Calculated properties

| crystal | space group | theory | result |
|---|---|---|---|
| Zn2AlO2N | Cmc21 | r²SCAN | quadrupole coupling size (Al) 7.27 MHz; highest NQR line (Al) 2.01 MHz; field gradient Vzz (O) -0.68 ×10²¹ V/m²; field gradient's asymmetry (O) 0.53; quadrupole coupling size (O) 0.421 MHz; highest NQR line (O) 0.121 MHz |
| Mg<sub>3</sub>Pd<sub>2</sub>Ga<sub>2</sub> | #166 | r²SCAN | quadrupole coupling size (Ga) 39.6 MHz; highest NQR line (Ga) 19.8 MHz |